Crystal & Space group & Case & Method & Remark & Result \\
\hline
SnGe$_2$SiO$_8$ & Pmmm & - & PBE & - & directional harmonic mean hole mass ⟨1/m$_h$*⟩⁻¹ 1.415 m₀; Voigt–Reuss–Hill shear modulus 118.8 GPa; Hill Young's modulus E$_H$ 299.8 GPa; Poisson's ratio (Hill) 0.261; polycrystalline longitudinal sound velocity 7.972 km/s \\
ScAlN2 & P4/mmm & - & LDA & without LO-TO splitting & top zone-centre optical mode 654 cm-1 \\
BaSnP$_2$O$_8$ & P$\bar{3}$m1 & - & PBE & doubtful: it includes the strain energy of another functional's geometry & ΔH$_f$ -2.3 eV atom⁻¹ \\
AgCoNbO$_4$ & P4$_3$22 & - & r2SCAN & - & largest local spin magnetic moment μ$_{spin}$ 2.650 μB \\
orthorhombic Co$_2$P & - & -2.25% axial strain in the [001] direction & PBEsol & - & strain energy E$_s$ 5.090 meV per atom; uniaxial stress (tension positive) -6.992 GPa \\
BaSrTe$_2$O$_6$ & Pm & - & LDA & - & computed band gap 1.9 eV \\
InB3P4 & P-43m & - & PBEsol & - & B$_0$ 126 GPa \\
ordered InP$_{0.5}$As$_{0.5}$ & P3m1 & - & GFN1-xTB (tight binding) & - & elastic modulus C$_{44}$ 15.70 GPa; Poisson's ratio (Hill) 0.360; Vickers hardness (empirical model) 2.791 GPa; polycrystalline longitudinal sound velocity 4.068 km/s; isotropic aggregate V$_S$ 1.902 km/s; Debye temperature Θ$_D$ from the average sound velocity 211.8 K \\
LaPbAlTiO$_6$ & P4$_2$/mmc & - & r2SCAN & - & average volume per atom 12 Å^3/atom \\
PtCu$_3$ & P$\bar{6}$m2 & - & MACE-MPA-0 (machine-learned potential) & - & average volume per atom 13 Å^3/atom \\
Ca2ScTaO6 & P4/mmm & - & MACE-MPA-0 (machine-learned potential) & without LO-TO splitting & top zone-centre optical mode 821 cm-1 \\
NaCl-type InTe & - & under biaxial strain of -0.5% in the (001) plane & LDA & without LO-TO splitting & top zone-centre optical mode 98 cm-1 \\